Simulation summary

Calculations on Cd2(SeO3)F2 [Pnma] with DFT-r2SCAN yield an effective hole mass parallel to a of 2.8 m_e, a mh* along b of 5.1 m_e and an effective mass of holes in the c direction of 18 m_e. With DFT-r2SCAN, we obtain for La3(BO3)S3 [P-1] a hole mass along an axis tilted 9° from [101] of 0.68 m_e, a valence-band hole effective mass at an angle of 25° to a of 1.7 m_e and an effective mass of holes at 9° to the b-axis of 4.0 m_e. With DFT-r2SCAN, we obtain for the potassium tin fluoride K2SnF6 [P-3m1] a valence-band hole effective mass within the ab plane of 12 m_e and an effective mass of holes in the c direction of 10 m_e. Calculations on the rubidium lead yttrium chloride RbPbYCl6 [P-31c] with r2SCAN+rVV10 yield a valence-band hole effective mass within the ab plane of 13 m_e and an effective mass of holes in the c direction of 20 m_e. With r2SCAN+U, we obtain for the magnesium vanadium oxide Mg5VO6 [C2/m] a valence-band hole effective mass at an angle of 4° to a of 7.4 m_e, a hole effective mass at 4° from the normal to the ab plane of 20 m_e and a mh* along b of 22 m_e. Calculations on the calcium zinc phosphide CaZnP [C2/m] with DFT-r2SCAN yield a hole mass along an axis tilted 15° from [10−1] of 0.40 m_e, a mh* along b of 0.92 m_e and a hole mass along an axis tilted 8° from [101] of 3.0 m_e. Calculations on K3CeTm3S8 [R-3m] with r2SCAN+rVV10 yield a valence-band hole effective mass within the ab plane of 0.92 m_e and an effective mass of holes in the c direction of 16 m_e. Calculations on C12H6N2S3 [P-1] with r2SCAN+rVV10 yield a hole mass along an axis tilted 2° from [01−1] of 2.1 m_e, an effective hole mass parallel to a of 3.6 m_e and a hole mass along an axis tilted 17° from [111] of 15 m_e. Calculations on C4H3FN2O2 [P21/c] with r2SCAN+rVV10 yield a mh* along b of 6.3 m_e, a valence-band hole effective mass at an angle of 16° to c of 22 m_e and a hole effective mass at 16° from the normal to the bc plane of 30 m_e. Calculations on Ti(SO3)2 [P21/c] with r2SCAN+U yield a hole mass along an axis tilted 6° from [10−1] of 0.85 m_e, a mh* along b of 2.1 m_e and a hole mass along an axis tilted 16° from [101] of 4.6 m_e. With DFT-r2SCAN, we obtain for benjaminite (Ag3Bi7S12) a mh* along b of 0.52 m_e, a hole mass along an axis tilted 5° from [10−1] of 0.57 m_e and a hole effective mass at 25° from the normal to the bc plane of 0.68 m_e. Calculations on SnVSbO6 [P-31c] with r2SCAN+U yield a valence-band hole effective mass within the ab plane of 3.7 m_e. With r2SCAN+rVV10, we obtain for C8H4N2 [P2_1/c] a hole effective mass at 13° from the normal to the bc plane of 1.4 m_e, a mh* along b of 2.7 m_e and a valence-band hole effective mass at an angle of 13° to c of 4.4 m_e. With DFT-r2SCAN, we obtain for KLaP2S6 [P21/c] a valence-band hole effective mass at an angle of 2° to c of 2.6 m_e, a mh* along b of 4.1 m_e and a hole effective mass at 2° from the normal to the bc plane of 8.1 m_e. Calculations on CH2HgN5 [P2_1/c] with r2SCAN+rVV10 yield a valence-band hole effective mass at an angle of 18° to a of 0.79 m_e, a mh* along b of 1.3 m_e and a hole effective mass at 18° from the normal to the ab plane of 9.3 m_e. Calculations on Cs4BrClF2 [P2/m] with r2SCAN+rVV10 yield a mh* along b of 1.6 m_e and a hole mass along an axis tilted 6° from [101] of 27 m_e.